r2SCAN+SOC gives tetragonal NpRh₂Ge₂ [I4/mmm] a density of states within about 0.4 eV of the Fermi level of 0.735 states/eV per atom, a largest spin moment on one atom of 3.725 μB and a largest orbital moment on one atom, in size of 1.593 μB.